DFT results

According to HSE06, C on O's site next to Ta on Zr's site in monoclinic ZrO2 in P21/c (charge 0, spin 1/2, on the O site with 4 Zr at a mean 2.21 Å, about C1 symmetry, nucleus: Zr with 6 O at 2.04 to 2.31 Å and 1 C at 2.25 Å, 2.25 Å from the atom with the most spin) (remark: hardly checked against measurements for such a metal; this charge is never the stable one; the isotropic part is numerically unsure by about 3 MHz; the isotropic part lacks core polarization) has a ⁹¹Zr hyperfine interaction tensor eigenvalue closest to zero of -20.3 MHz, a ⁹¹Zr hyperfine interaction tensor eigenvalue of second-largest magnitude of -23.1 MHz and a ⁹¹Zr principal hyperfine coupling constant of largest magnitude of -39.9 MHz.